- Hg2BeSTe2 in I-4m2: PBEsol bulk elastic modulus 53 GPa
- Se4 Ta5 in No. 87: PET-OMAD-S (machine-learned potential) bulk elastic modulus 142 GPa